DFT results

yttrium titanium antimonide (YTiSb) [P4/nmm] by DFT-PBEsol -> bulk modulus 94 GPa
intermetallic BaLuPd₂Ga₂ [P-3m1] by DFT-PBEsol -> c-axis resistivity scaling figure of merit (ρ_0λ) 24.16 10⁻¹⁶ Ω m², ν (Hill average) 0.369, polycrystalline longitudinal sound velocity 3.327 km/s, transverse sound velocity v_t of the polycrystalline aggregate 1.515 km/s, θ_D^el 181.0 K
yttrium silver telluride (Y₂Ag₂Te) [P-6m2] by DFT (LDA) -> volume per atom 24.7 Å^3/atom
CaSrBaSeO₆ [F-43m] by HSE06+BSE -> electron–hole binding energy of the lowest direct excitonic state 1.050 eV, RI at 589 nm (incl. excitons) 1.978
lanthanum palladium silicide (LaPdSi) [I4₁md], under uniaxial strain of +2.25% in the [110] direction, other dimensions fixed by DFT (r2SCAN) -> average nearest-neighbor distance 2.722 angstrom, shortest La nearest-neighbour distance 3.221 angstrom, longest La–X distance (X = first-shell neighbor) 3.351 angstrom
intermetallic Cu₆ZnAl [P-6m2] by rMS-RPBEl -> DOS near E_F (about ±0.2 eV) 0.316 states/eV per atom
magnesium yttrium aluminum germanide (MgYAlGe₂) [P3m1] by MS-B86bl -> DOS near E_F (about ±0.2 eV) 0.154 states/eV per atom
AlIn₃N₂Sb₂ [Cm] by DFT-PBEsol -> avg. distance from Sb to its 4 NNs 2.774 angstrom
AlBAs₂ [P-4m2], biaxial ε_∥ = -0.5%, (001) plane by DFT (r2SCAN) -> out-of-plane strain normal to (001) 0.309 %
Pt₄SiP [R-3m], using the Rh₄SiP cell parameters by TM -> DOS near E_F (about ±0.2 eV) 0.745 states/eV per atom
ordered NiSn₀.₅Ge₁.₅ [Pn-3m] by DFT (r2SCAN) -> calculated VBM–CBM gap 0.00 eV
sodium aluminum lead oxide (NaAlPb₂O₆) [R3] by DFT-PBEsol -> volume per atom 12.3 Å^3/atom
WMoSc₂Mg₂O₈ [C2/m], uniaxial strain ∥ [010]: +0.75% by hybrid DFT (HSE06) (remark: not the ground state) -> calculated minimum vertical band gap 1.923 eV, maximum local spin moment 1.703 μ_B, strain energy per atom 0.453 meV per atom, uniaxial tensile stress (negative in compression) 1.664 GPa
PtPdGeSi [Pmc2₁] by MACE-MPA-0 (machine-learned potential) -> volume per atom 15.8 Å^3/atom
indium cadmium arsenide (InCdAs₂) [P2/m] by DFT-PBEsol -> volume per atom 23.2 Å^3/atom
intermetallic Pt₅Mg [P4/mmm] by LDA+SOC -> DOS near E_F (about ±0.2 eV) 1.153 states/eV per atom